Relaxed structures from a DFT study of the Te vacancy at the Te core of the 30° Shockley partial in CdTe (F-43m)

They can include metastable forms and reference structures, such as a clean host or a free molecule. Learned potentials proposed many of the starting structures, and made any amorphous part.

The defect in the dipole's cell (Cd288Te287), relaxed in r2SCAN:
575
Lattice="24.8616 -22.7179 1.0841 23.4425 22.7179 -1.3517 0 0 18.5481" pbc="T T T"
Cd 33.171 11.849 -0.655
Cd 17.095 11.766 -0.554
Te 17.129 14.62 -0.551
Te 27.877 7.081 -0.456
Cd 22.483 7.991 -0.451
Cd 30.535 8.052 -0.527
Te 22.47 10.833 -0.488
Te 30.51 10.882 -0.545
Cd 25.146 11.793 -0.486
Te 25.171 14.633 -0.457
Cd 19.819 15.556 -0.47
Cd 27.842 15.604 -0.495
Cd 27.955 4.249 -0.363
Te 19.886 18.405 -0.386
Te 27.897 18.441 -0.405
Cd 22.576 19.37 -0.365
Cd 25.514 0.463 -0.15
Te 30.875 -0.508 -0.138
Cd 33.491 0.514 -0.131
Cd 18.078 0.647 -0.121
Te 20.409 -4.298 0.129
Cd 23.071 -3.314 0.05
Cd 31.109 -3.347 0.1
Te 36.625 -4.208 0.202
Cd 36.605 -7.088 0.318
Te 17.764 -8.036 0.356
Cd 15.099 -4.038 0.444
Cd 39.335 -3.384 0.607
Cd 12.382 -7.139 0.653
Te 9.713 -8.043 0.753
Te 12.363 -4.291 0.78
Cd 7.12 -3.289 0.882
Te 39.597 -0.506 0.909
Te 47.597 -0.502 0.856
Cd 44.945 0.464 0.919
Te 7.274 -0.455 0.985
Cd 4.613 0.504 1.079
Cd 12.136 0.59 1.294
Te 4.871 3.331 1.323
Cd 7.575 4.264 1.347
Cd 39.951 4.375 1.325
Te 7.649 7.107 1.43
Te 39.925 7.181 1.415
Te 13.036 3.239 1.479
Cd 37.236 0.758 1.566
Te 37.25 3.517 1.637
Cd 10.349 8.01 1.561
Cd 34.531 8.121 1.634
Cd 13.069 11.797 1.635
Te 15.73 6.959 1.722
Te 34.526 10.937 1.656
Cd 15.802 4.093 1.843
Te 31.892 7.113 1.788
Cd 18.407 7.948 1.824
Te 18.431 10.802 1.769
Te 26.491 10.85 1.831
Cd 21.112 11.759 1.828
Cd 29.159 11.812 1.78
Te 21.151 14.607 1.848
Te 29.162 14.645 1.819
Te 21.24 3.27 1.916
Cd 31.934 4.289 1.868
Te 23.843 7.059 1.872
Cd 26.516 8.014 1.861
Cd 23.829 15.572 1.864
Te 23.894 18.415 1.949
Cd 26.57 19.399 1.922
Te 29.303 3.29 1.962
Cd 23.918 4.223 1.958
Te 26.866 -0.496 2.174
Te 34.871 -0.503 2.198
Cd 21.505 0.443 2.176
Cd 29.521 0.464 2.164
Te 18.83 -0.52 2.274
Cd 24.397 -18.45 2.444
Te 24.392 -4.265 2.381
Te 32.497 -4.263 2.433
Cd 19.073 -3.363 2.423
Cd 27.066 -3.329 2.367
Te 21.716 -19.424 2.518
Te 24.47 -15.613 2.531
Cd 27.153 -14.659 2.496
Te 27.177 -11.818 2.521
Cd 29.863 -10.883 2.532
Te 29.854 -8.036 2.487
Cd 24.468 -7.102 2.48
Cd 32.542 -7.121 2.542
Cd 35.192 -3.37 2.486
Cd 19.172 -14.627 2.627
Te 35.242 -11.853 2.614
Cd 21.828 -10.876 2.577
Te 21.793 -8.044 2.557
Te 19.145 -11.804 2.673
Te 37.95 -8.055 2.65
Cd 16.469 -7.202 2.744
Cd 40.647 -7.155 2.848
Te 16.458 -4.374 2.804
Cd 13.766 -10.873 2.864
Te 13.765 -8.052 2.938
Te 40.704 -4.293 2.924
Cd 43.415 -3.37 3.018
Cd 8.384 -7.111 3.094
Te 8.408 -4.286 3.182
Cd 11.065 -3.303 3.169
Te 43.599 -0.52 3.227
Cd 40.983 0.51 3.235
Te 3.281 -0.476 3.391
Cd 0.623 0.475 3.448
Cd 8.458 0.498 3.381
Te 11.063 -0.513 3.557
Te 41.183 3.317 3.628
Te 8.912 3.312 3.664
Cd 38.583 8.105 3.748
Cd 11.665 4.144 3.84
Te 11.693 7.01 3.869
Te 35.896 7.211 3.942
Cd 35.855 4.411 3.97
Cd 14.384 7.946 4.032
Te 14.405 10.811 3.959
Cd 33.168 11.85 3.985
Te 19.803 7.044 4.142
Cd 30.535 8.049 4.11
Te 22.47 10.834 4.148
Te 30.509 10.877 4.093
Cd 17.088 11.758 4.082
Te 17.125 14.613 4.084
Cd 27.832 15.596 4.146
Te 14.829 -0.613 4.178
Te 17.208 3.219 4.165
Te 33.282 3.319 4.194
Cd 19.878 4.204 4.235
Te 27.877 7.08 4.179
Cd 22.482 7.994 4.186
Cd 25.145 11.79 4.152
Te 25.161 14.628 4.18
Cd 19.815 15.552 4.166
Te 27.876 18.43 4.231
Te 25.291 3.291 4.287
Cd 27.951 4.249 4.271
Te 19.882 18.402 4.251
Cd 22.571 19.37 4.274
Te 22.867 -0.495 4.488
Te 30.872 -0.507 4.497
Cd 25.525 0.466 4.481
Cd 33.49 0.511 4.505
Cd 17.361 0.392 4.631
Cd 28.396 -18.44 4.731
Te 28.425 -4.266 4.695
Cd 23.046 -3.325 4.699
Cd 31.107 -3.345 4.736
Te 25.709 -19.409 4.757
Cd 20.424 -18.441 4.843
Te 28.485 -15.601 4.811
Cd 31.178 -14.666 4.838
Cd 25.834 -10.878 4.839
Te 25.811 -8.039 4.804
Cd 28.491 -7.108 4.798
Te 20.382 -4.267 4.779
Te 36.626 -4.211 4.839
Te 20.467 -15.61 4.939
Cd 23.148 -14.659 4.856
Te 23.155 -11.824 4.892
Te 31.212 -11.818 4.852
Cd 33.908 -10.902 4.933
Te 33.917 -8.04 4.869
Cd 20.453 -7.097 4.879
Cd 17.812 -10.917 5.021
Cd 36.603 -7.091 4.953
Te 17.805 -8.095 5.051
Cd 15.007 -3.227 5.085
Te 15.118 -11.796 5.171
Cd 39.336 -3.386 5.244
Cd 12.412 -7.133 5.279
Te 9.73 -8.047 5.392
Te 12.404 -4.322 5.41
Cd 7.105 -3.312 5.521
Te 39.6 -0.508 5.549
Te 47.595 -0.503 5.497
Cd 44.944 0.463 5.556
Te 7.164 -0.48 5.682
Cd 4.537 0.514 5.751
Cd 12.858 0.307 5.957
Te 4.867 3.336 5.962
Cd 7.584 4.262 5.995
Cd 39.951 4.371 5.964
Te 13.064 3.195 6.145
Te 7.654 7.106 6.072
Te 39.926 7.177 6.054
Cd 37.238 0.755 6.205
Cd 10.374 7.966 6.205
Te 37.25 3.513 6.277
Cd 34.531 8.121 6.271
Te 34.528 10.935 6.293
Cd 13.066 11.794 6.264
Cd 15.757 4.131 6.434
Te 15.746 6.998 6.361
Te 31.893 7.113 6.426
Te 18.438 10.815 6.405
Cd 29.167 11.823 6.416
Cd 31.934 4.289 6.505
Te 23.857 7.073 6.507
Cd 18.424 7.963 6.454
Cd 26.527 8.024 6.497
Te 26.499 10.859 6.468
Cd 21.118 11.767 6.466
Te 21.151 14.613 6.486
Te 29.175 14.654 6.453
Cd 23.83 15.574 6.503
Te 21.271 3.295 6.566
Te 29.304 3.291 6.596
Cd 23.942 4.239 6.601
Te 23.891 18.416 6.588
Cd 26.569 19.393 6.562
Te 26.869 -0.493 6.811
Te 34.87 -0.503 6.835
Cd 21.514 0.473 6.784
Cd 29.523 0.466 6.802
Te 18.874 -0.497 6.854
Te 24.392 -4.264 7.022
Cd 27.063 -3.326 7.004
Cd 24.39 -18.449 7.08
Cd 27.15 -14.658 7.132
Te 29.852 -8.035 7.122
Cd 24.468 -7.1 7.124
Te 32.496 -4.26 7.068
Cd 35.192 -3.37 7.122
Cd 19.008 -3.319 7.087
Te 21.71 -19.424 7.155
Te 24.468 -15.613 7.168
Te 35.249 -11.884 7.25
Te 27.175 -11.817 7.157
Cd 21.828 -10.868 7.216
Cd 29.86 -10.881 7.164
Te 21.794 -8.036 7.197
Cd 32.54 -7.117 7.172
Cd 19.177 -14.641 7.276
Te 19.156 -11.821 7.337
Te 37.949 -8.058 7.285
Cd 16.416 -7.116 7.333
Te 16.378 -4.303 7.307
Cd 13.768 -10.87 7.504
Cd 40.647 -7.157 7.484
Te 13.753 -8.053 7.584
Te 40.706 -4.293 7.562
Cd 8.398 -7.09 7.719
Cd 43.416 -3.369 7.657
Cd 11.072 -3.223 7.697
Te 8.426 -4.27 7.816
Te 43.605 -0.519 7.87
Cd 8.667 0.452 7.906
Cd 40.988 0.509 7.875
Te 3.249 -0.483 8.065
Te 11.261 -0.481 8.099
Cd 0.599 0.478 8.103
Te 8.933 3.294 8.296
Te 41.184 3.317 8.269
Cd 38.586 8.109 8.386
Cd 11.694 4.067 8.471
Te 11.711 6.965 8.518
Cd 35.854 4.415 8.608
Te 35.898 7.215 8.58
Te 14.405 10.828 8.595
Cd 33.175 11.863 8.618
Cd 14.377 7.966 8.657
Cd 30.541 8.057 8.747
Te 30.517 10.885 8.729
Cd 17.091 11.765 8.716
Te 17.128 14.621 8.722
Te 17.21 3.237 8.764
Te 33.282 3.321 8.832
Te 19.819 7.061 8.776
Te 27.884 7.086 8.817
Cd 22.497 8.005 8.821
Te 22.481 10.846 8.785
Cd 25.156 11.802 8.788
Te 25.176 14.641 8.816
Cd 19.817 15.558 8.805
Cd 27.848 15.611 8.777
Te 14.889 -0.568 8.939
Te 25.306 3.295 8.928
Cd 19.865 4.219 8.861
Cd 27.963 4.254 8.911
Te 19.887 18.407 8.89
Te 27.899 18.446 8.867
Cd 22.578 19.371 8.917
Te 22.869 -0.486 9.111
Te 30.874 -0.505 9.135
Cd 25.525 0.467 9.118
Cd 33.492 0.513 9.142
Cd 17.469 0.393 9.181
Te 28.425 -4.265 9.332
Cd 23.031 -3.315 9.328
Te 25.704 -19.407 9.393
Cd 28.391 -18.438 9.364
Te 28.482 -15.598 9.448
Te 25.815 -8.041 9.443
Cd 28.495 -7.108 9.436
Te 20.369 -4.263 9.407
Cd 31.106 -3.344 9.373
Cd 20.426 -18.445 9.487
Cd 23.151 -14.658 9.495
Cd 31.172 -14.656 9.466
Te 23.157 -11.822 9.53
Te 31.212 -11.81 9.484
Cd 25.837 -10.88 9.479
Cd 33.908 -10.892 9.546
Te 33.917 -8.033 9.498
Cd 20.438 -7.092 9.511
Te 36.626 -4.21 9.474
Te 20.472 -15.615 9.588
Te 17.772 -8.044 9.649
Cd 36.606 -7.09 9.588
Cd 15.047 -3.258 9.638
Cd 17.802 -10.867 9.65
Te 15.122 -11.792 9.809
Cd 12.407 -7.076 9.907
Cd 39.336 -3.385 9.88
Te 9.738 -8.035 10.023
Te 12.402 -4.272 9.995
Cd 7.124 -3.275 10.138
Te 39.596 -0.506 10.184
Te 47.6 -0.503 10.159
Te 7.262 -0.443 10.25
Cd 44.947 0.461 10.204
Cd 4.614 0.503 10.366
Te 4.87 3.335 10.591
Cd 7.575 4.275 10.586
Cd 39.952 4.378 10.603
Te 7.651 7.118 10.698
Te 39.926 7.184 10.694
Cd 37.236 0.76 10.842
Te 13.113 3.2 10.838
Cd 10.359 8.012 10.784
Te 37.251 3.518 10.914
Cd 34.533 8.128 10.907
Te 34.528 10.944 10.93
Cd 13.071 11.804 10.903
Cd 15.772 4.197 11.006
Te 15.764 7.049 10.99
Te 18.45 10.839 11.042
Cd 31.936 4.294 11.144
Te 23.865 7.081 11.145
Te 31.895 7.118 11.064
Cd 18.448 7.99 11.081
Cd 26.535 8.033 11.134
Te 26.507 10.868 11.105
Cd 21.132 11.783 11.1
Cd 29.174 11.833 11.051
Te 21.165 14.628 11.122
Te 29.184 14.665 11.089
Cd 23.845 15.586 11.139
Cd 13.514 0.335 11.162
Te 21.278 3.304 11.193
Te 29.306 3.294 11.239
Cd 23.948 4.246 11.233
Te 23.914 18.427 11.227
Cd 26.593 19.407 11.198
Te 26.872 -0.492 11.448
Cd 21.542 0.484 11.417
Cd 29.526 0.468 11.439
Te 18.901 -0.49 11.481
Te 34.87 -0.501 11.473
Te 24.386 -4.263 11.65
Cd 27.059 -3.325 11.639
Cd 24.396 -18.45 11.721
Te 32.498 -4.26 11.704
Cd 19.021 -3.312 11.718
Te 21.716 -19.426 11.796
Te 24.473 -15.614 11.806
Cd 27.155 -14.659 11.773
Te 27.18 -11.818 11.795
Cd 21.826 -10.867 11.85
Cd 29.865 -10.882 11.802
Te 21.789 -8.035 11.824
Te 29.856 -8.035 11.759
Cd 24.465 -7.098 11.756
Cd 32.543 -7.117 11.808
Cd 35.193 -3.369 11.758
Cd 19.171 -14.619 11.91
Te 35.245 -11.849 11.873
Te 37.951 -8.048 11.923
Te 16.381 -4.287 11.926
Te 19.145 -11.796 11.965
Cd 16.421 -7.108 11.964
Cd 13.767 -10.86 12.133
Cd 40.649 -7.152 12.121
Te 13.754 -8.04 12.203
Te 40.705 -4.289 12.199
Cd 8.405 -7.077 12.342
Cd 43.416 -3.369 12.294
Cd 11.102 -3.27 12.319
Te 8.437 -4.25 12.442
Te 43.596 -0.519 12.508
Cd 40.981 0.511 12.51
Te 11.186 -0.455 12.627
Cd 8.563 0.558 12.553
Te 3.322 -0.47 12.702
Cd 0.658 0.474 12.742
Te 41.184 3.318 12.904
Te 8.933 3.361 12.916
Cd 11.675 4.239 13.038
Cd 38.585 8.121 13.024
Te 11.695 7.085 13.129
Cd 35.856 4.42 13.245
Te 35.899 7.221 13.217
Te 14.412 10.843 13.237
Cd 14.397 7.983 13.296
Cd 33.174 11.869 13.255
Te 17.232 3.318 13.368
Te 19.827 7.082 13.414
Cd 30.541 8.06 13.385
Te 22.487 10.857 13.422
Te 30.517 10.89 13.367
Cd 17.099 11.775 13.355
Cd 25.164 11.81 13.425
Te 17.133 14.629 13.36
Cd 19.824 15.561 13.441
Cd 27.857 15.619 13.413
Te 33.284 3.324 13.469
Cd 19.917 4.248 13.496
Cd 27.957 4.257 13.55
Te 27.883 7.089 13.457
Cd 22.508 8.019 13.458
Te 25.185 14.649 13.454
Te 19.891 18.409 13.526
Te 27.923 18.456 13.507
Cd 22.581 19.373 13.549
Te 25.298 3.296 13.569
Te 14.936 -0.48 13.702
Te 22.883 -0.492 13.745
Cd 17.539 0.528 13.738
Te 30.872 -0.504 13.774
Cd 25.54 0.471 13.759
Cd 33.49 0.515 13.78
Te 25.718 -19.408 14.031
Cd 28.405 -18.443 14.001
Te 20.371 -4.269 14.041
Te 28.428 -4.264 13.964
Cd 23.04 -3.322 13.964
Cd 31.109 -3.343 14.009
Cd 20.426 -18.44 14.12
Te 28.49 -15.603 14.087
Cd 23.152 -14.659 14.129
Cd 31.181 -14.663 14.105
Te 31.215 -11.815 14.124
Cd 25.839 -10.879 14.113
Te 25.814 -8.039 14.076
Te 33.917 -8.03 14.136
Cd 20.448 -7.101 14.144
Cd 28.495 -7.107 14.071
Te 36.626 -4.208 14.112
Te 20.471 -15.609 14.216
Te 23.16 -11.824 14.161
Cd 33.907 -10.889 14.186
Cd 36.606 -7.088 14.227
Cd 14.984 -3.247 14.17
Cd 17.799 -10.86 14.29
Te 17.77 -8.028 14.286
Te 15.118 -11.776 14.445
Cd 12.415 -7.114 14.533
Cd 39.335 -3.383 14.518
Te 12.397 -4.285 14.629
Te 9.735 -8.024 14.657
Cd 7.15 -3.272 14.772
Te 39.595 -0.505 14.822
Te 47.602 -0.501 14.774
Cd 44.95 0.465 14.831
Te 7.351 -0.437 14.943
Cd 4.677 0.494 15.027
Cd 12.594 0.497 14.965
Te 4.883 3.33 15.233
Cd 7.584 4.268 15.242
Cd 39.952 4.377 15.237
Te 7.652 7.111 15.347
Te 39.926 7.184 15.326
Te 13 3.289 15.4
Cd 10.349 8.028 15.442
Cd 37.235 0.761 15.478
Cd 34.535 8.134 15.543
Cd 13.072 11.805 15.545
Te 37.251 3.519 15.55
Cd 15.726 4.137 15.601
Te 15.743 7 15.633
Te 34.534 10.952 15.564
Te 31.897 7.121 15.7
Cd 18.424 7.968 15.717
Te 18.439 10.819 15.68
Te 26.503 10.864 15.744
Cd 21.122 11.77 15.738
Cd 29.171 11.832 15.69
Te 29.184 14.667 15.728
Te 21.257 3.284 15.844
Cd 31.936 4.296 15.78
Te 23.854 7.071 15.785
Cd 26.526 8.027 15.773
Te 21.159 14.617 15.76
Cd 23.838 15.577 15.775
Cd 26.584 19.397 15.83
Te 29.306 3.294 15.874
Cd 23.934 4.236 15.877
Te 23.906 18.42 15.861
Cd 21.55 0.459 16.041
Te 18.881 -0.531 16.053
Te 26.868 -0.493 16.094
Te 34.87 -0.501 16.109
Cd 29.523 0.467 16.08
Te 24.397 -4.266 16.283
Te 32.497 -4.26 16.342
Cd 27.071 -3.326 16.274
Te 21.718 -19.423 16.429
Cd 24.399 -18.45 16.354
Te 24.473 -15.614 16.441
Cd 27.155 -14.659 16.405
Te 27.179 -11.818 16.431
Cd 29.865 -10.882 16.438
Te 29.855 -8.035 16.396
Cd 24.471 -7.103 16.394
Cd 32.543 -7.118 16.447
Cd 19.068 -3.363 16.383
Cd 35.192 -3.369 16.396
Cd 19.173 -14.625 16.542
Te 35.243 -11.837 16.52
Cd 21.833 -10.876 16.483
Te 21.796 -8.043 16.457
Te 16.355 -4.212 16.526
Te 19.15 -11.802 16.591
Te 37.952 -8.047 16.563
Cd 16.422 -7.077 16.588
Cd 13.773 -10.845 16.776
Cd 40.65 -7.151 16.76
Te 40.706 -4.288 16.836
Te 13.754 -8.015 16.855
Cd 43.417 -3.367 16.929
Cd 8.406 -7.077 16.984
Cd 11.125 -3.337 16.975
Te 8.447 -4.242 17.094
Te 43.6 -0.517 17.138
Cd 40.984 0.511 17.145
Te 3.292 -0.479 17.307
Te 11.418 -0.505 17.335
Cd 8.72 0.485 17.268
Cd 0.633 0.479 17.363
Te 41.185 3.318 17.539
Te 8.935 3.316 17.572
Cd 11.642 4.238 17.708
Cd 38.585 8.113 17.657
Te 11.688 7.077 17.779
Cd 35.854 4.418 17.88
Te 35.897 7.219 17.852
Cd 14.393 7.965 17.94
Te 14.41 10.825 17.875
Te 17.139 3.238 18.025
Te 33.283 3.322 18.105
Cd 19.854 4.222 18.133
Te 19.793 7.05 18.054
Te 25.295 3.289 18.204
Te 22.847 -0.489 18.401
Cd 28.404 -18.441 18.637
Te 28.427 -4.266 18.605
Te 25.716 -19.406 18.668
Te 28.485 -15.602 18.722
Cd 31.174 -14.657 18.746
Te 25.816 -8.041 18.714
Cd 28.497 -7.109 18.71
Cd 20.427 -18.442 18.755
Te 20.472 -15.612 18.85
Cd 23.152 -14.659 18.766
Te 23.158 -11.824 18.801
Te 31.211 -11.812 18.762
Cd 25.838 -10.881 18.75
Cd 33.904 -10.888 18.835
Te 33.916 -8.029 18.778
Cd 20.449 -7.139 18.784
Cd 17.8 -10.868 18.91
Te 15.119 -11.785 19.078
